## a shorted capacitor of polar (Pca21) ZrO2 (001) between W(110) electrodes, 8 cation planes thick, bcc W strained to fit the film, abrupt single-domain model, polarization counted from cubic fluorite, with 1/2 N added for each outermost cation at its top interface, polarized toward the top interface
r2SCAN+rVV10 results
remark: not checked against measurements
out-of-plane electric field in the film (negative when opposite to the polarization): -0.4 MV/cm

## a shorted capacitor of polar (Pca21) Hf0.5Zr0.5O2 (111) between Pt(111) electrodes, 6 cation planes thick, ordered alloy, fcc Pt strained to fit the film, abrupt single-domain model, polarization counted from cubic fluorite, with 1/2 O removed and 1/2 N added for each outermost cation at its top interface, polarized toward the top interface
LDA on r2SCAN+rVV10 geometries results
remark: not checked against measurements; an electrode reconstructed
out-of-plane electric field in the film (negative when opposite to the polarization): -1.2 MV/cm